{"formula": "ZrV4W", "sg": "F-43m", "case": "neutral Zr vacancy, 24-atom cell, from the pure elements", "xc": "mBEEF", "remark": "doubtful: it includes the strain energy of another functional's geometry", "E_f [eV]": 5.73}
{"formula": "CsCu2Cl2I", "sg": "P21/m", "case": "neutral Cl interstitial, 24-atom cell, from the pure elements", "xc": "DFT-LDA", "remark": "doubtful: it includes the strain energy of another functional's geometry", "E_f [eV]": -0.91}